We ran a mean-field microkinetic model on optB88-vdW//rev-vdW-DF2 (worse than guessing on published processes) on thermal ALD of Cu on Cu(111) from Cu(P(CH3)3)(acac), then NH3 (doses: 10 Pa for 2 s then 100 Pa for 10 s, with 5 s purges, acac: acetylacetonate) (remark: this model missed its lab check; the model has no sink for the precursor's carbon, so any that stays limits growth; unlimited, CVD-like growth from an endless supply of gas, with solid C favoured; not yet steady) and found that its net growth per cycle (GPC) of Cu at 200 °C is 300 atoms/nm².